formula & symmetry & system & theory & remark & result \\
\hline
BST 50/50 & Fm$\bar{3}$m & +0.5% [110] uniaxial strain & PET-OMAD-S (machine-learned potential) & - & strain-induced change in total energy 0.270 meV/atom; longitudinal stress in uniaxial tension (+) or compression (−) 1.402 GPa \\
TiZr$_3$SSe$_7$ & P3m1 & - & PBE+D3(BJ) & - & mean density of states in a window of roughly ±0.4 eV centred on E$_F$ 0.201 states/eV per atom \\
SiSn & P6$_3$/mmc & - & SCAN & doubtful: it includes the strain energy of another functional's geometry & relative total energy (P3m1 phase taken as zero) 320.9 meV/atom \\
SnGe6C & P3m1 & - & GGA-PBEsol & - & cell volume per atom 21.0 Å^3/atom \\
KInP$_2$S$_7$ & C2 & biaxially strained by +3% in the (010) plane, cell otherwise fixed & r²SCAN & - & average distance from each atom to its closest neighbor 2.211 Å; shortest P–neighbor distance in the first coordination shell 2.011 Å; longest center-to-vertex distance in the P coordination polyhedron 2.170 Å \\
ZrAgZnC$_2$ & I$\bar{4}$m2 & (001)-plane biaxial strain: -1.6% & GGA-PBE & - & cell volume per atom 18.8 Å^3/atom \\
Hg$_3$ZnS$_3$Se & Pm & constrained to the Cd$_3$ZnS$_3$Se lattice & r²SCAN & doubtful: the gap is so narrow that the bands may be inverted & harmonic mean of the directional hole effective masses 0.117 m0 \\
Ca$_2$NbPbO$_6$ & P4/mmm & - & MACE-MPA-0 (machine-learned potential) & - & formation energy -2.23 eV/atom \\